Simulation summary

According to HSE, F on O's site next to N on O's site in HfO2 [Pca21] (charge +1, spin 1/2, on the O site with 3 Hf at a mean 2.10 Å and the O site with 3 Hf at a mean 2.10 Å, about C1 symmetry, nucleus: Hf with 1 N at 2.10 Å and 6 O at 2.13 to 2.22 Å, 2.1 Å from the atom with the most spin) (remark: the electron may be partly the host's own; the isotropic part lacks core polarization) has a ¹⁷⁷Hf isotropic hyperfine parameter a_iso of -24.6 MHz and a ¹⁷⁷Hf anisotropic hyperfine parameter b (A∥ = a + 2b) of 0.68 MHz.
According to r2SCAN+rVV10, a freestanding (100)-oriented cubic fluorite CeO₂ (Fm-3m) film 6 cation layers thick (biaxial strain ε = -2%, bare surfaces) (remark: not checked against measurements) has a mean surface M–(μ_2-O) bond distance of 2.15 Å, a mean Bader charge qB of μ_2-O at the surface of -1.12 e, a mean surface M–(μ_4-O) bond distance of 2.34 Å and a mean Bader charge qB of μ_4-O at the surface of -1.22 e.
At the r²SCAN level, boron arsenide [F4̄3m] (uniaxial tension along [100] superimposed on a constant hydrostatic tensile stress of 2 GPa, other stress components relaxed, stress and strain relative to the hydrostatic state) shows an ε_trans (⊥ load, ⊥ [010]) at ε_axial = +15% of -1.2 %, an ε_trans (⊥ load, ⊥ [010]) at ε_axial = +17.5% of -1.2 %, an ε_trans (⊥ load, ⊥ [010]) at ε_axial = +20% of -1.0 %, an ε_trans (⊥ load, ⊥ [010]) at ε_axial = +22.5% of -0.8 %, an ε_trans (⊥ load, ⊥ [010]) at ε_axial = +25% of -0.6 % and an ε_trans (⊥ load, ⊥ [010]) at ε_axial = +27.5% of -0.5 %.
According to ωB97M-V//ωB97X-D3(BJ), dissociation of hexafluoroacetylacetonate from Pt(OH)(hfac) in the gas phase (hfac: hexafluoroacetylacetonato) (remark: not checked against measurements) has a BDE(0 K) of 3.53 eV.
At the rev-vdW-DF2 level, the band of the symmetric C-H stretch of CH2 bonded to two C (mixed with the symmetric C-H stretch of CH3 bonded to C; one mode per cell) at the reacting site after the step O-H* + O-Si(nPr)Cl2* → (O)2Si(nPr)Cl* + HCl (earlier: Si(nPr)Cl3 binds at O-H and loses Cl as HCl) on amorphous SiO₂ with 4.1 OH/nm² (cell area 1.5 nm²) (remark: one small patch, and a learned potential made the glass; the product may have lower forms) shows a mean bond length ⟨r⟩ of the stretching bonds of 1.104 Å.
At the r2SCAN+rVV10 level, a one-layer AgLaP₂Se₆ sheet adopting the CuInP₂S₆ structure (uniform polarization reversal at fixed lattice, starting with the dipole pointing down, s is the path length over all atoms) (remark: not checked against measurements) shows a height of the mobile cation above the layer's middle at s = 0.25 Å of 0.57 Å, a height of the mobile cation above the layer's middle at s = 0.51 Å of 0.42 Å, a height of the mobile cation above the layer's middle at s = 0.76 Å of 0.28 Å, a height of the mobile cation above the layer's middle at s = 0.99 Å of 0.14 Å and a height of the mobile cation above the layer's middle at s = 1.26 Å of 0.00 Å.
According to RPBE//r2SCAN+rVV10, the reaction HI(g) → I(surface) + 1/2 H2(g) on W(110) surface carrying 3.5 adsorbed iodine atoms per nm², with no termination before adsorption (0.85 nm² surface cell) (remark: r2SCAN+rVV10 missed its lab check) has an average reaction energy from zero to this coverage of -1.89 eV.
At the HSE level, a nearest-neighbor Fᵢ–Al_Zr pair in monoclinic zirconia [P2₁/c] (charge -1, spin 1/2, about C1 symmetry, nucleus: F with 3 Zr at 2.15 to 2.64 Å and 3 O at 2.40 to 2.44 Å, part of the defect, 2.4 Å from the atom with the most spin) (remark: this charge is never the stable one) shows a net spin within the atom's Voronoi cell of 0.000 electrons and an atomic p spin population ρp (PAW sphere) of 0.001 electrons.
According to harmonic transition-state theory on RPBE//rev-vdW-DF2, the cleavage of adsorbed SiHCl₃ to adsorbed SiHCl₂ plus adsorbed Cl on Ni/Si-terminated NiSi(111) precovered to 1.9 dmap per nm² (1.54 nm² cell, dmap: 1-dimethylamino-2-propoxide) (remark: the layer has a lower arrangement that the search missed; the saddle is mainly another motion than the bond's breaking; the reactant is unbound in this method, so this means little) has a log10 of the forward rate constant in s⁻¹ at 200 °C of 0.3, a log10 of the forward rate constant in s⁻¹ at 300 °C of 2.2 and a log10 of the forward rate constant in s⁻¹ at 400 °C of 3.6.
According to r²SCAN, an extra Ir atom in amorphous CaMgSi2O6 (charge 0, mean over cells' lowest sites) (remark: this method missed its lab check; a learned potential made the glass) has a nearest-neighbour distance from Ir of 1.93 Å.
At the r²SCAN level, F-43m AlAs containing 3.4×10²⁰ cm⁻³ of Te_As defects (1.56% of As sites) (periodic neutral impurities, r2SCAN lattice of the undoped host, spin-orbit coupling neglected) (remark: the same calculation in HSE06 missed its lab check) shows a Fermi level relative to the valence band maximum of 2.013 eV, an optical effective mass of the conduction electrons of 0.376 m0 and a bare plasma energy of 1.12 eV.
At the HSE06 on r2SCAN geometries level, an O atom (bonded to 2 Ga and 1 Zn; 3.50 Å from the defect) at an O vacancy (charge +2; the missing O was bonded to 4 Zn; nearest metals Zn at 1.8 Å, Zn at 2.1 Å, Zn at 2.4 Å, Zn at 2.5 Å and Ga at 3.0 Å) in amorphous Ga-Zn oxide (Ga:Zn = 1:1) (remark: such values missed their lab check; a learned potential made the glass) shows a nuclear quadrupole coupling constant C_Q of ¹⁷O of 4.69 MHz.
According to harmonic transition-state theory on RPBE//rev-vdW-DF2, the reaction N2H4* → NH2NH* + H* on Ru(0001) precovered with 2.9 PF3 per nm² (1.02 nm² cell) (remark: any barrier to entering the layer is left out) has a log10 of the reactive sticking coefficient at 300 °C, neglecting site blocking by the layer of -3.5.
According to LAK with a full core hole on r2SCAN geometries, an O atom (neighbours Zn at 1.97 Å (which has 4 O), In at 2.10 Å (5 O), In at 2.20 Å (6 O)) in a-InGaZnO (In:Ga:Zn = 3:1:1) (sample 5, generated by quenching, no defect introduced, smeared by 1 eV, energy axis anchored to the peak position measured for ZnO) (remark: not checked against measurements; a learned potential made the glass) has an O K-edge absorption cross section at the 1st of 2 peaks of 1.02 Mb and a σ_abs at O K-edge peak 2 of 2 of 0.71 Mb.
At the B3LYP-D4/C-PCM level, the third transition state in the aqueous cleavage of the B-N bond of B(NH2)2-NHB(NH2)2 (a cluster model of boron nitride) by HF with H3O⁺ (3 further explicit waters, etchant at 1 mol/L, its parts already together, associative path; at this point: H transfer) shows a B–N distance to the leaving group of 1.540 Å and a modulus of the imaginary frequency ωi of 666 cm-1.
At the r2SCAN-D4//ωB97X-D3(BJ) level, the gas-phase abstraction Ti(CH3CH(CH3)O)4 + OH → Ti(CH3CH(CH2)O)(CH3CH(CH3)O)3 + H2O (remark: the same calculation in ωB97M-V missed its lab check on transition metals' reaction enthalpies) shows a ΔrH(298 K) of -70.2 kJ/mol.
According to LDA, two WSSe layers in AbA AbA stacking, the top one Se-W-S and the bottom one S-W-Se from below (under -4% biaxial strain, stacking listed bottom to top, anions in uppercase) (remark: not checked against measurements) has an E − E(AbA BcB) of 51.22 meV per unit cell and a vertical distance between the nearest atomic planes of adjacent layers of 3.827 Å.
According to a mean-field microkinetic model on r2SCAN+rVV10//rev-vdW-DF2 (worse than guessing on published processes), thermal ALD of TiAl on Al-terminated γ-TiAl(110) from Ti(N(CH3)2)2Cl2, then AlCl3, then H2 (doses: 10 Pa for 2 s then 100 Pa for 10 s then 100 Pa for 10 s, with 5 s purges) (remark: this model missed its lab check; growth from the precursor alone may be false; the model has no sink for the precursor's carbon, so any that stays limits growth; saturation is unsure, as dense layers rebuild the surface; the slab's lower magnetic state isn't used; no growth of TiAl, with solid TiC favoured; that may be false, as this functional puts deposition too far uphill) has a net Ti loading per cycle at T = 300 °C of -0.043 atoms/nm².
At the r2SCAN+rVV10 level, the etch step *GaF + F2(g) → *GaF-F + F (on 1 As), where F is shared with Ga (F2 splitting its F-F bond; once the site has reacted with 1 F2) on bare GaAs(110) (1.35 nm² cell) (remark: its k-points omit Γ, so the gap may be too wide) shows an E_HOMO (slab, before reaction, vs. vacuum) of -5.97 eV and an energy of the lowest unoccupied state of the initial slab, referenced to vacuum of -4.27 eV.
At the LAK with a full core hole on r2SCAN geometries level, an O atom (neighbours Zn at 2.01 Å (which has 4 O), In at 2.09 Å (5 O), In at 2.14 Å (6 O)) in a-InGaZnO (In:Ga:Zn = 3:1:2) (sample 7, generated by quenching, no defect introduced, smeared by 1 eV, energy axis anchored to the peak position measured for ZnO) (remark: not checked against measurements; a learned potential made the glass) shows an O K-edge absorption cross section at the 1st of 3 peaks of 1.00 Mb, a σ_abs at O K-edge peak 2 of 3 of 0.81 Mb and a σ_peak (O K-edge XAS, peak 3 of 3) of 0.45 Mb.
According to B3LYP-D4/C-PCM, the second transition state in the aqueous cleavage of the Ge-O bond of GeF3-OSiH3 (a cluster model of SiGe's oxide) by HF (3 further explicit waters, etchant at 1 mol/L, associative path; at this point: Ge-O forms and H transfer) has a Ge–O distance to the leaving group of 1.796 Å, a modulus of the imaginary frequency ωi of 57 cm-1, a length of the partially formed Ge-O bond of 3.214 Å and an angle between the forming bond and the leaving-group bond of 71 degrees.
At the RPBE-D3//r2SCAN+rVV10 level, SiMe3Cl adsorbed on fluorinated hexagonal La2O3(0001), with 15.0 F per nm² (molecular adsorption, coverage 0.83 nm⁻²) (remark: not checked against measurements; one of several forms of this termination; the surface is metastable, as it has a lower form) shows an adsorption energy, defined as E(adsorbate/surface) − E(surface) − E(free adsorbate) of -0.60 eV.
At the DD-PBE0 on HSE06 geometries level, Zn_Ge in argutite (germanium dioxide) (charge 0, spin 1, about Cs symmetry, nucleus: O with 2 Ge at 1.81 to 1.83 Å and 1 Zn at 1.95 Å, 4.04 Å from the atom with the most spin) shows an isotropic hyperfine interaction with the oxygen-17 nucleus of -4.62 MHz, a ¹⁷O dipolar hyperfine coupling T (A∥ = a_iso + 2T) of -5.80 MHz, a CQ(¹⁷O) of 7.47 MHz and a net spin within the atom's Voronoi cell of 0.064 electrons.
At the ωB97X-D3(BJ) level, gaseous Si(CH2CH3)(OCH3)3 shows a dipole moment of 1.18 D.